DFT results

Q: What does rVV10 give for NiPtS₄ (space group P2/m)?
A: The mean atomic volume is 17.7 A^3/atom.

Q: What does DFT-HSE06 give for rhombohedral perovskite AlBiO₃?
A: The E_form is -2.13 eV per atom.

Q: What does GLLB-SC give for AlGaN₂ (space group P3m1) (at 3 GPa)?
A: The average electron effective mass is 0.26 m₀.

Task: estimate the DFT-PBEsol result for MgInAlTe4 (space group I-4).
Answer: lowest zone-center optical phonon frequency (negative if imaginary) 50.75 cm⁻¹, direction-averaged optical dielectric constant 8.094, isotropic average of the lattice thermal conductivity tensor at 300 K 2.558 W m⁻¹ K⁻¹, basal-plane (⊥ c) lattice thermal conductivity at T = 300 K 2.216 W m⁻¹ K⁻¹, c-axis phonon thermal conductivity κph at T = 300 K 3.244 W m⁻¹ K⁻¹ and average lattice thermal conductivity of the isotopically pure crystal at 300 K 2.597 W m⁻¹ K⁻¹

Task: estimate the DFT-r2SCAN result for Ag₂RbKO₄ (space group Amm2).
Answer: maximum first-shell O–neighbour separation r_max 2.009 angstrom

Task: estimate the HSEsol result for CoV₃Hf₂ (space group R-3m) (uniaxial strain ∥ [11-20]: +2%).
Answer: mean atomic volume 15.1 A^3/atom

Q: What does DFT-HSE06 give for ScCsFr₂F₆ (space group I4/m)?
A: The computed band-gap energy is 8.02 eV.

Task: estimate the DFT-r2SCAN result for TaAuCo (space group P63/mmc).
Answer: mean atomic volume 14.9 A^3/atom